DFT results

r2SCAN molecular dynamics predicts that the Ga primary knock-on atom (PKA) in InGaAs2 (single 13.1 eV PKA trajectory in CuAu-ordered zinc blende, 144-atom cell, T = 0 K, struck atom bonded to 4 As, kicked about 3° off [111] and 5° from the nearest bond, line passing 0.2 Å from the As atom 2.5 Å ahead) has a distance of the primary knock-on atom (PKA) from its initial position at 57.5 fs of 0.79 Å, a distance of the primary knock-on atom (PKA) from its initial position at 87.9 fs of 0.55 Å, a distance of the primary knock-on atom (PKA) from its initial position at 131 fs of 0.36 Å, a distance of the primary knock-on atom (PKA) from its initial position at 196.89 fs of 0.57 Å, a distance of the primary knock-on atom (PKA) from its initial position at 294.39 fs of 0.74 Å and a distance of the primary knock-on atom (PKA) from its initial position at 436.89 fs of 0.26 Å. r2SCAN molecular dynamics gives the O primary knock-on atom (PKA) in IGZO (layered Ga/Zn-ordered phase, axes b < a < c, first shell 2 Ga and 2 Zn, N = 182, 0 K, initial velocity along [0.08 1 0.03], 40° from the nearest neighbour bond, O atom 3.2 Å along the track at 0.6 Å impact parameter, one trajectory, recoil energy 17.2 eV) (remark: may be off, as a trajectory didn't conserve energy well) a distance of the primary knock-on atom (PKA) from its initial position at 3.12 fs of 0.44 Å, a distance of the primary knock-on atom (PKA) from its initial position at 3.91 fs of 0.55 Å, a distance of the primary knock-on atom (PKA) from its initial position at 5.5 fs of 0.76 Å, a distance of the primary knock-on atom (PKA) from its initial position at 8.91 fs of 1.15 Å, a distance of the primary knock-on atom (PKA) from its initial position at 12.76 fs of 1.54 Å and a distance of the primary knock-on atom (PKA) from its initial position at 18.79 fs of 2.10 Å. r2SCAN molecular dynamics predicts that the Te primary knock-on atom (PKA) in antimony(III) telluride (tetradymite structure, 6 bonded Sb neighbours, 140-atom simulation cell, 0 K, lattice from r2SCAN+rVV10, PKA velocity along [0.07 -1 0.93 0.13], misaligned 47° from the nearest bond direction, straight-line closest approach 1.9 Å to the Te atom 4.0 Å downstream, single MD trajectory after a 13.1 eV recoil) has a distance of the primary knock-on atom (PKA) from its initial position at 881.9 fs of 3.29 Å.